Calculated properties

Formula, Space group, System, Method, Result
ScTiB₄, P6/mmm, 1:1 superlattice, DFT (PBEsol), volume 9 Å3/atom
NaInCl₄ (sodium tetrachloroindate), I4̄, -, DFT (LDA), E_f -1.4 eV atom⁻¹